Computed values

At the r2SCAN level, a H_i center in HfGe (hafnium germanide) (Pnma, No. 62) shows an Eb of one added H atom of -0.46 eV, a ΔV_rel(H_i) of 1.5 Å^3 and a change in total magnetization of the cell upon insertion of one H atom of 0.00 μ_B. At the r2SCAN level, a H_i center in intermetallic TiRh4In3 (I4/mmm, No. 139) shows an Eb of one added H atom of -0.35 eV, a ΔV_rel(H_i) of 4.1 Å^3 and a change in total magnetization of the cell upon insertion of one H atom of 0.00 μ_B. At the r²SCAN+rVV10 level, interstitial H in Cu3SbTe4 (I-42m) shows an Eb of one added H atom of -0.93 eV, a ΔV_rel(H_i) of 0.2 Å^3 and a change in total magnetization of the cell upon insertion of one H atom of 0.00 μ_B. At the LDA level, a H_i center in ScNi4P2 (scandium nickel phosphide) (P42/mnm, No. 136) shows an Eb of one added H atom of -0.07 eV, a ΔV_rel(H_i) of 3.8 Å^3 and a change in total magnetization of the cell upon insertion of one H atom of 0.00 μ_B.